Calculated properties

PbSnSe2 (space group R3m) by hybrid DFT (HSE06) → calculated band gap 0.5 eV
rock-salt LuS (space group Fm-3m) by DFT (r2SCAN) → phonon-limited resistivity at 300 K 26 μΩ cm
VBO₄ (space group P2/c, No. 13) by r2SCAN+U → net magnetic moment 0.0 μB/atom
TcReV₂ (space group Fm3̄m, No. 225) by DFT (r2SCAN) → calculated band gap 0.0 eV